Computed values

With HSE06 on r²SCAN geometries, we obtain for an In atom (neighbours O at 2.07, 2.17, 2.40, 2.42 and 2.55 Å; H at 1.73 Å; nearest metal Zn at 3.21 Å; 1.73 Å from the defect) at an O vacancy holding two H (charge 0; as two H on metals; the missing O was bonded to 2 In and 2 Zn; nearest metals Zn at 1.8 Å, In at 2.2 Å, In at 2.4 Å, Zn at 2.6 Å and Ga at 3.3 Å) in amorphous oxide with a metal composition of In:Ga:Zn = 1:1:2 (remark: such values missed their lab check, which had only other elements; a learned potential made the glass) a quadrupole coupling C_Q of ¹¹⁵In of -529 MHz and a field-gradient asymmetry η of 0.46.